DFT results

formula  space group  system  theory  lowest q = 0 optical phonon frequency ν_opt (minus sign if imaginary) [1/cm]
YNaAsBr  R3m, no. 160  (0001) in-plane biaxial strain of +2%  PET-OMAD-S (machine-learned potential)  75.44
InGaAsSb  P3m1, no. 156  -  LDA  38.66
low cristobalite (SiO2)  -  +2.25% [110]/[001] shear strain  BKS (force field)  102.2
ordered PtSb0.5As0.5  P-6m2, no. 187  -  PBEsol  51.03
ordered PdGe0.5Si0.5  P21/m, no. 11  -  SevenNet-0 (machine-learned potential)  53.04
AlIn2P3  I-4m2, no. 119  fixed In2AlAs3 cell  PET-OMat-S (machine-learned potential)  69.57
t-Te  -  at a pressure of 1.5 GPa  LDA  79.24
Ti3AlN  Pm-3m  -  PBEsol  181.8